According to SevenNet-0 (machine-learned potential), Ir₃Cd₃AlAs (space group Pmm2, #25) (remark: doubtful: it relaxed to a cell whose proportions differ from the given one's by over 8%) has a lowest zone-center optical phonon frequency (negative if imaginary) of 36.92 cm⁻¹.
According to MACE-MPA-0 (machine-learned potential), Ti₁₂In₂SnSi (space group P6̄m2, #187) has a lowest zone-center optical phonon frequency (negative if imaginary) of 78.04 cm⁻¹.
According to MACE-MPA-0 (machine-learned potential), GeSiN₂O (space group Cc, #9) has a lowest zone-center optical phonon frequency (negative if imaginary) of 156.0 cm⁻¹.
According to PBE+D3, a sheet of MgCdI4 has a lowest zone-center optical phonon frequency (negative if imaginary) of 52.37 cm⁻¹.
At the r²SCAN+D3(BJ)-ATM level, a two-dimensional crystal of GaSe (gallium selenide) (-3% in-plane uniaxial strain perpendicular to the shortest lattice vector) shows a lowest zone-center optical phonon frequency (negative if imaginary) of 57.14 cm⁻¹.
According to SevenNet-0 (machine-learned potential), FeMn₂CSn (space group P4/mmm, #123) has a lowest zone-center optical phonon frequency (negative if imaginary) of 69.30 cm⁻¹.
According to rigid-ion Morse (force field), MgZnO2 (space group P3m1) (+2.4% biaxial strain in the (0001) plane, other dimensions held) has a lowest zone-center optical phonon frequency (negative if imaginary) of 145.1 cm⁻¹.
At the MACE-MPA-0 (machine-learned potential) level, marcasite-type ruthenium diantimonide shows a lowest zone-center optical phonon frequency (negative if imaginary) of 89.27 cm⁻¹.